DFT results

Crystal  Space group  Method  Result
TiFeIrSn intermetallic  F4̄3m, #216  r2SCAN  interband ε2 (0.5 eV) 47; interband ε2 (0.75 eV) 27; interband ε2 (1 eV) 18; interband ε2 (1.25 eV) 22; interband ε2 (1.5 eV) 23; interband ε2 (2 eV) 19
La₈PdZn₂ intermetallic  C2/m, #12  r2SCAN  interband ε2 (0.5 eV) 86; interband ε2 (0.75 eV) 65; interband ε2 (1 eV) 51; interband ε2 (1.25 eV) 43; interband ε2 (1.5 eV) 36; interband ε2 (2 eV) 23
ScZrRh₆ intermetallic  P6₃/mmc, #194  r2SCAN  interband ε2 (3 eV) 20; interband ε2 (5 eV) 10
ScRu₆Al₅ intermetallic  Immm, #71  r2SCAN  interband ε2 (3 eV) 10; interband ε2 (5 eV) 9.0
NpIn₃ intermetallic  Pm3̄m, #221  r2SCAN  interband ε2 (3 eV) 11; interband ε2 (5 eV) 9.5
SrAgAl intermetallic  Pnma, #62  r2SCAN  interband ε2 (0.5 eV) 39; interband ε2 (0.75 eV) 43; interband ε2 (1 eV) 44; interband ε2 (1.25 eV) 34; interband ε2 (1.5 eV) 29; interband ε2 (2 eV) 18
SrNbV2O8  P-3m1  r²SCAN+U  interband ε2 (3 eV) 0.54; interband ε2 (5 eV) 5.7
calcium platinum copper germanide (Ca₂Pt₄CuGe₃)  P4̄m2, #115  r2SCAN  interband ε2 (3 eV) 8.2; interband ε2 (5 eV) 6.5
Ca2Ir3CuGe4  P-4m2  r2SCAN  interband ε2 (3 eV) 7.1; interband ε2 (5 eV) 5.6
PdIr3Se8  C2/m  r²SCAN+rVV10  interband ε2 (0.5 eV) 36; interband ε2 (0.75 eV) 36; interband ε2 (1 eV) 39; interband ε2 (1.25 eV) 26; interband ε2 (1.5 eV) 16; interband ε2 (2 eV) 12
IrAuZn2  P4/mmm  r2SCAN  interband ε2 (3 eV) 14; interband ε2 (5 eV) 8.7
Ti2NiPt  Pmmn  r2SCAN  interband ε2 (0.5 eV) 65; interband ε2 (0.75 eV) 54; interband ε2 (1 eV) 51; interband ε2 (1.25 eV) 37; interband ε2 (1.5 eV) 29; interband ε2 (2 eV) 22
SrMgZn₁₀ intermetallic  Pmmm, #47  r2SCAN  interband ε2 (3 eV) 13; interband ε2 (5 eV) 3.3
cesium aluminum uranium oxide (Cs₂AlU₃O₁₂)  R3̄m, #166  r2SCAN  interband ε2 (3 eV) 1.4; interband ε2 (5 eV) 2.2
Li8La7Ge10  Cmmm  r2SCAN  interband ε2 (3 eV) 16; interband ε2 (5 eV) 9.1
YAg₃ intermetallic  I4/mmm, #139  r2SCAN  interband ε2 (3 eV) 6.1; interband ε2 (5 eV) 7.1
bismuth fluoride (BiF₄)  I4₁/amd, #141  r2SCAN  interband ε2 (0.5 eV) 14; interband ε2 (0.75 eV) 8.1; interband ε2 (1 eV) 3.2; interband ε2 (1.25 eV) 0.54; interband ε2 (1.5 eV) 0.12; interband ε2 (2 eV) 0.02
TiTeS  P21/m  r²SCAN+rVV10  interband ε2 (3 eV) 6.8; interband ε2 (5 eV) 5.1
Ba₃Zn₈ intermetallic  Immm, #71  r2SCAN  interband ε2 (0.5 eV) 80; interband ε2 (0.75 eV) 56; interband ε2 (1 eV) 41; interband ε2 (1.25 eV) 32; interband ε2 (1.5 eV) 19; interband ε2 (2 eV) 11
Y₃Mg₃Rh₂Cu intermetallic  P6̄2m, #189  r2SCAN  interband ε2 (0.5 eV) 88; interband ε2 (0.75 eV) 50; interband ε2 (1 eV) 43; interband ε2 (1.25 eV) 37; interband ε2 (1.5 eV) 24; interband ε2 (2 eV) 19
Y4Ga6Al7  Im-3m  r2SCAN  interband ε2 (3 eV) 14; interband ε2 (5 eV) 6.8
MoNi₉Ga₂ intermetallic  P4/mmm, #123  r2SCAN  interband ε2 (3 eV) 15; interband ε2 (5 eV) 7.3
MoNiIr₂ intermetallic  Pmmn, #59  r2SCAN  interband ε2 (3 eV) 35; interband ε2 (5 eV) 10
Sc₃TiAl₄ intermetallic  P4/mmm, #123  r2SCAN  interband ε2 (3 eV) 14; interband ε2 (5 eV) 5.5
LaIrAl₂ intermetallic  Cmcm, #63  r2SCAN  interband ε2 (3 eV) 13; interband ε2 (5 eV) 6.7
ZrTiFe intermetallic  Imma, #74  r2SCAN  interband ε2 (3 eV) 15; interband ε2 (5 eV) 11
yttrium zirconium sulfide (YZr₄S₈)  R3̄m, #166  r2SCAN  interband ε2 (3 eV) 6.5; interband ε2 (5 eV) 5.6
Mg₄PtCu intermetallic  I422, #97  r2SCAN  interband ε2 (3 eV) 6.6; interband ε2 (5 eV) 3.9
Er₆Cu₁₆Al₇ intermetallic  Fm3̄m, #225  r2SCAN  interband ε2 (3 eV) 9.8; interband ε2 (5 eV) 7.2
copper cobalt palladium selenide (Cu₂Co₃PdSe₈)  R3m, #160  r2SCAN  interband ε2 (3 eV) 10; interband ε2 (5 eV) 3.2
Sc4GeS3  I4/mmm  r2SCAN  interband ε2 (3 eV) 7.8; interband ε2 (5 eV) 5.8
Ta₂Co₂Pd intermetallic  P4/mbm, #127  r2SCAN  interband ε2 (3 eV) 22; interband ε2 (5 eV) 14